Calculated properties

Formula; Symmetry; Case; Theory; Result
trigonal Ga3PAsSb; No. 156; (11-20) slab, t_film = 8.1 Å; PET-OMAD-S (machine-learned potential); surface energy σ 0.56 J/m²
orthorhombic NiGe; -; -; PBE; average DOS within approximately ±0.2 eV of the Fermi level 0.305 states/eV per atom